Computed values

1. Pd2CaSiP (I4mm, no. 107): DFT (r2SCAN) elastic constant C33 196.8 GPa, elastic constant C44 59.26 GPa, polycrystalline Poisson's ratio ν (Hill average) 0.327, polycrystalline longitudinal sound velocity 5.480 km/s, isotropic aggregate V_S 2.778 km/s, Debye characteristic temperature from elastic data 360.8 K
2. Pt4Rh5Ir (P4/mmm, no. 123): BEEF-vdW elastic constant C33 344.6 GPa, elastic constant C44 133.9 GPa, polycrystalline Poisson's ratio ν (Hill average) 0.296
3. NbNi4P2 (P42/mnm): DFT (PBEsol) elastic constant C33 346.7 GPa, elastic constant C44 116.2 GPa, polycrystalline Poisson's ratio ν (Hill average) 0.320, polycrystalline longitudinal sound velocity 6.755 km/s, isotropic aggregate V_S 3.478 km/s, Debye characteristic temperature from elastic data 514.4 K
4. Pd3RhCa2Ge4 (P-4m2, no. 115): optB88-vdW elastic constant C33 134.6 GPa, elastic constant C44 32.47 GPa, polycrystalline Poisson's ratio ν (Hill average) 0.359
5. GaAgAu2Ba (I-4m2, no. 119): DFT (PBEsol) elastic constant C33 94.07 GPa, elastic constant C44 16.56 GPa, polycrystalline Poisson's ratio ν (Hill average) 0.419, polycrystalline longitudinal sound velocity 2.924 km/s, isotropic aggregate V_S 1.094 km/s, Debye characteristic temperature from elastic data 129.9 K
6. Ga5CuTi4 (P4/m, no. 83): DFT (PBEsol) elastic constant C33 185.1 GPa, elastic constant C44 96.78 GPa, polycrystalline Poisson's ratio ν (Hill average) 0.268, polycrystalline longitudinal sound velocity 5.719 km/s, isotropic aggregate V_S 3.219 km/s, Debye characteristic temperature from elastic data 434.4 K
7. BaMnCoP2 (I-4m2): DFT (r2SCAN) elastic constant C33 121.6 GPa, elastic constant C44 52.75 GPa, polycrystalline Poisson's ratio ν (Hill average) 0.244, polycrystalline longitudinal sound velocity 5.487 km/s, isotropic aggregate V_S 3.194 km/s, Debye characteristic temperature from elastic data 403.0 K
8. Al3AgY4 (P4/mmm, no. 123): DFT (PBEsol) elastic constant C33 83.46 GPa, elastic constant C44 59.05 GPa, polycrystalline Poisson's ratio ν (Hill average) 0.303, polycrystalline longitudinal sound velocity 4.725 km/s, isotropic aggregate V_S 2.514 km/s, Debye characteristic temperature from elastic data 294.9 K
9. AgAl5Se8 (P-42m): DFT (PBEsol) elastic constant C33 44.77 GPa, elastic constant C44 18.84 GPa, highest phonon frequency at q = 0 for the cell used in the calculation 418.9 1/cm, polycrystalline Poisson's ratio ν (Hill average) 0.287, polycrystalline longitudinal sound velocity 3.816 km/s, isotropic aggregate V_S 2.087 km/s
10. AlGa3Co4 (P4/mmm, no. 123): DFT (PBEsol) elastic constant C33 270.3 GPa, elastic constant C44 130.2 GPa, polycrystalline Poisson's ratio ν (Hill average) 0.307, polycrystalline longitudinal sound velocity 6.080 km/s, isotropic aggregate V_S 3.209 km/s, Debye characteristic temperature from elastic data 474.6 K
11. Zr6IrSb2 (P-62m): hybrid DFT (HSE06) elastic constant C33 197.7 GPa, elastic constant C44 87.77 GPa, polycrystalline Poisson's ratio ν (Hill average) 0.262
12. CrTa3 (P4/mmm, no. 123): hybrid DFT (HSE06) elastic constant C33 285.6 GPa, elastic constant C44 31.48 GPa, polycrystalline Poisson's ratio ν (Hill average) 0.387, polycrystalline longitudinal sound velocity 4.338 km/s, isotropic aggregate V_S 1.864 km/s, Debye characteristic temperature from elastic data 246.4 K